DFT results

Task: estimate the RPBE+D4 result for Mg diffusion along the coincidence interface of Cu(111) with two sheets of graphene (near-coincidence match of 12:13 surface cells, in-plane rotation 16.1°, misfit accommodated by straining graphene -1.5% and -1.5%) (remark: the same calculation in r2SCAN missed its lab check; an idealized interface; its electronic state is unsure; its dispersion energy is unsure).
Answer: E(substitutional Mg) − E(most stable Mg state there) 0.00 eV, relative stability of the Mg_Cu–V_Cu pair (energy above the most stable Mg state there) 1.01 eV and E(Mg interstitial or interstitialcy) − E(most stable Mg state there) 1.41 eV

Task: estimate the r²SCAN result for Mg diffusion along the Σ5 (310)[001] symmetric tilt grain boundary in fcc Cu (remark: this method missed its lab check).
Answer: E(substitutional Mg) − E(most stable Mg state there) 0.00 eV, relative stability of the Mg_Cu–V_Cu pair (energy above the most stable Mg state there) 0.48 eV and E(Mg interstitial or interstitialcy) − E(most stable Mg state there) 0.24 eV